First-principles data

As measured, Bi2O2Se (I4/mmm) at ambient pressure has a Young's modulus of 59.9 GPa. According to DFT-r2SCAN, Bi2O2Se [I4/mmm] (at 2.5 GPa) has a Hill shear modulus of 35.10 GPa, a Hill-averaged Young's modulus of 94.13 GPa, a c11 of 182.0 GPa, a c12 of 87.82 GPa and a c13 of 55.15 GPa.
According to HISS, cubic MnSTe [F-43m] has a Hill shear modulus of 49.72 GPa, a Hill-averaged Young's modulus of 123.4 GPa, a c11 of 135.1 GPa, a c12 of 51.60 GPa, a c44 of 55.87 GPa and a Poisson's ratio (Voigt–Reuss–Hill average) of 0.241.
At the DFT-PBEsol level, CdSnPAs [I212121] shows a Hill shear modulus of 26.39 GPa, a Hill-averaged Young's modulus of 68.90 GPa, a Poisson's ratio (Voigt–Reuss–Hill average) of 0.305, a longitudinal wave speed c_L in a polycrystal of 4.227 km s⁻¹, a polycrystalline transverse sound velocity of 2.237 km s⁻¹ and an elastic Debye temperature θ_D of 249.6 K.
According to PET-MAD-S 1.6 (machine-learned potential), orthorhombic Li4Na2AsSb [Pmm2] has a Hill shear modulus of 17.58 GPa, a Hill-averaged Young's modulus of 40.91 GPa, a Poisson's ratio (Voigt–Reuss–Hill average) of 0.164, a longitudinal wave speed c_L in a polycrystal of 4.030 km s⁻¹, a polycrystalline transverse sound velocity of 2.555 km s⁻¹ and an elastic Debye temperature θ_D of 304.0 K.
According to PET-MAD-S 1.6 (machine-learned potential), tetragonal AgRuScY [P4mm] has a Hill shear modulus of 39.15 GPa, a Hill-averaged Young's modulus of 101.7 GPa, a c11 of 177.6 GPa, a c12 of 27.40 GPa, a c13 of 60.03 GPa and a c33 of 113.1 GPa.
At the PET-MAD-S 1.6 (machine-learned potential) level, Cs4AuBr2Cl [P2/m] shows a Hill shear modulus of 6.03 GPa, a Hill-averaged Young's modulus of 15.44 GPa, a Poisson's ratio (Voigt–Reuss–Hill average) of 0.281, a longitudinal wave speed c_L in a polycrystal of 2.194 km s⁻¹, a polycrystalline transverse sound velocity of 1.212 km s⁻¹ and an elastic Debye temperature θ_D of 111.6 K.
According to DFT-r2SCAN, trigonal AgScSe2 [P-3m1] has a Hill shear modulus of 21.74 GPa, a Hill-averaged Young's modulus of 59.01 GPa, a c11 of 113.0 GPa, a c12 of 49.23 GPa and a c13 of 46.92 GPa.
At the PET-OMat-S (machine-learned potential) level, tetragonal VZrTi2Ge2 [P-4m2] shows a Hill shear modulus of 31.69 GPa, a Hill-averaged Young's modulus of 87.49 GPa, a c11 of 137.7 GPa, a c12 of 135.4 GPa, a c13 of 74.08 GPa and a c33 of 260.9 GPa.